Calculated properties

formula	space group	case	theory	work function Φ [eV]
Ba2SrMg	P4mm	(110) surface, 12.0 Å film	DFT-LDA	1.18